clean NiSi(010) (Pnma setting, b the shortest axis), surface Ni atom (bonded to 4 Si, and to Cl of the adsorbate; 0.2 Å above the adsorbate-free surface's top heavy atom) beside intact adsorbed TaCl5, at a coverage of 0.89/nm² by RPBE ΔSCF on r2SCAN+rVV10 geometries (remark: its lab check passed, but had no case like this; the thin slab distorts; the surface is metastable, as it has a lower form; at best metastable, as a reacted form is lower) -> ΔBE(Ni 2p3/2) vs. the substrate peak -0.80 eV
clean Ru(0001) surface, Ni atom (in C3NiO3; bonded to 3 C, and to 3 Ru of the surface) of the adsorbed product of the step Ni(CO)4 → Ni(CO)3* + CO*, at a coverage of 0.99/nm² by r2SCAN ΔSCF on r2SCAN+rVV10 geometries (remark: not checked against measurements; the product may have lower forms; less sure for a transition metal in a compound) -> shift in Ni 2p3/2 core ionisation energy (binding energy plus adsorbate-free surface work function) relative to nickel attached to 4 C in Ni(CO)4 gas -4.13 eV, initial-state contribution to ΔCEBE(Ni 2p3/2) w.r.t. Ni bonded to 4 C in an isolated Ni(CO)4 molecule, with the work function φ of the adsorbate-free slab added -1.47 eV, relaxation contribution to the Ni 2p3/2 chemical shift relative to Ni bonded to 4 C in the free Ni(CO)4 molecule, after addition of the adsorbate-free substrate's work function -2.66 eV